Within HSE06 on r²SCAN geometries, a Ga atom (with a share of the trapped electrons; neighbours O at 1.87, 1.91 and 1.98 Å; nearest metal In at 2.70 Å; 1.52 Å from the defect) at an O vacancy (charge 0; the missing O was bonded to 1 In, 1 Ga and 1 Zn; nearest metals Ga at 1.5 Å, In at 1.9 Å, Zn at 3.0 Å, Zn at 3.4 Å and Zn at 3.7 Å) in a-InGaZnO4 at a low density of 5.24 g/cm³ (remark: such values missed their lab check; a learned potential made the glass) is found to have a ⁷¹Ga NMR quadrupolar coupling parameter C_Q of -27.5 MHz and an electric field gradient asymmetry parameter of 0.56.